Calculated properties

NaScW2O8 (I-4)
functional: DFT-r2SCAN
volume: 11.7 Å³/atom